formula & symmetry & system & theory & remark & result \\
\hline
ScSF & Pmmn, orthorhombic & - & HSE06+D3 & doubtful & hole effective mass (harmonic mean over directions) 0.590 m_e \\
Na2SiSe3 & Cmc21, orthorhombic & - & DFT-PBEsol & - & formation energy per atom -0.80 eV atom⁻¹ \\
LaZrNbO6 & P-31c & - & MS2 & - & calculated minimum vertical band gap 4.254 eV \\
TiCu5 & F-43m, cubic & uniaxially strained by +1.5% along [110] & DFT-r2SCAN & - & volumetric mass density 8.050 g/cm3; mean nearest-neighbor separation 2.492 angstrom; smallest first-neighbour distance of titanium 2.765 angstrom; maximum first-shell Ti–neighbour separation r_max 2.925 angstrom; mean strain normal to the load axis -0.436 % \\
ReNi5Al & P4/mmm, tetragonal & cell parameters taken from MnNi5Al & PET-OMat-S (machine-learned potential) & - & bulk modulus B_0 197 GPa \\
Ta2Nb4As3N3 & Cm, monoclinic & - & SOGGA & doubtful: it includes the strain energy of another functional's geometry & formation energy per atom -0.72 eV atom⁻¹ \\
Ir2Sn2SeS & Pc, monoclinic & biaxial ε_∥ = +1.2%, (010) plane & DFT-HSE06 & - & calculated electronic band gap 1.02 eV \\
double perovskite Ca3WO6 & - & pressurized to 1.5 GPa & DFT-HSE06 & - & calculated minimum vertical band gap 4.958 eV \\
TiCoRhSi & Cmmm, orthorhombic & pressurized to 10 GPa & DFT-r2SCAN & - & maximum first-shell Si–neighbour separation r_max 2.861 angstrom; ΔV/V -3.872 % \\
CaPdCuGa2 & I-4m2, tetragonal & pressurized to 10 GPa & DFT-PBEsol & - & mean atomic volume 16.2 Å3/atom \\
Cd3ZnS4 & R-3m & at 8 GPa & PBEsol+D3 & - & mean atomic volume 17.1 Å3/atom \\
SnPt2S3Se3 & P3m1, trigonal & - & HSE06+D3 & - & conduction-band effective mass 0.47 m_e \\
Co4CuAl5 & P4/mmm, tetragonal & - & DFT-PBEsol & - & mean atomic volume 11.6 Å3/atom \\
Rb2MnBr4 & Fmmm & -2% uniaxial strain along [001] & PBEsol+DMFT & - & largest screened d-shell local moment in the paramagnetic phase 4.852 μ_B; largest instantaneous d-shell magnetic moment 4.867 μ_B \\
FeCoPtAu5 & Pmm2, orthorhombic & - & HSEsol & - & calculated electronic band gap 0.00 eV \\
Rb2CoF6 & Fm-3m & - & DFT-HSE06 & - & calculated electronic band gap 1.26 eV \\